formula  space group  theory  result
Y2Rh3IrP4  P-4m2, No. 115  r2SCAN  nearest neighbours (Rh–P) 2.31 Å; nearest neighbours (Ir–P) 2.44 Å; nearest neighbours (Y–P) 3.07 Å
Mg4RhPdGe2  P-6m2, No. 187  r2SCAN  nearest neighbours (Pd–Ge) 2.50 Å; nearest neighbours (Rh–Ge) 2.50 Å; nearest neighbours (Mg–Mg) 2.81 Å; nearest neighbours (Mg–Rh) 2.86 Å
Rb3K4AgF8  C2/m, No. 12  r2SCAN  nearest neighbours (Ag–F) 2.55 Å; nearest neighbours (K–F) 2.63 Å; nearest neighbours (Rb–F) 2.74 Å
YAu4Zn2Al  R-3m  r2SCAN  nearest neighbours (Au–Zn) 2.61 Å; nearest neighbours (Au–Al) 2.67 Å; nearest neighbours (Y–Au) 3.02 Å
NaBiB2O5  C2, No. 5  r2SCAN  nearest neighbours (B–O) 1.37 Å; nearest neighbours (Bi–O) 2.20 Å; nearest neighbours (Na–O) 2.26 Å
Sc3SnN  Pm-3m, No. 221  r2SCAN  nearest neighbours (Sc–N) 2.22 Å; nearest neighbours (Sc–Sn) 3.14 Å
CaMg4Ag2  P4_2/mnm, No. 136  r2SCAN  nearest neighbours (Mg–Ag) 2.81 Å; nearest neighbours (Ca–Ag) 3.21 Å
Co5In  Cmmm  r2SCAN  nearest neighbours (Co–Co) 2.37 Å; nearest neighbours (Co–In) 2.62 Å
Ba4La2Cu7O15  Cmmm, No. 65  r2SCAN  nearest neighbours (Cu–O) 1.81 Å; nearest neighbours (La–O) 2.50 Å; nearest neighbours (Ba–O) 2.77 Å
Bi2AsS  R-3m, No. 166  r2SCAN+rVV10  nearest neighbours (Bi–As) 2.95 Å; nearest neighbours (Bi–S) 2.98 Å
Bi3AuS5  C2/m, No. 12  r2SCAN+rVV10  nearest neighbours (Au–S) 2.34 Å; nearest neighbours (Bi–S) 2.58 Å
La2MgAu4Ge3  P-4m2, No. 115  r2SCAN  nearest neighbours (Au–Ge) 2.51 Å; nearest neighbours (Mg–Au) 2.67 Å; nearest neighbours (La–Ge) 3.29 Å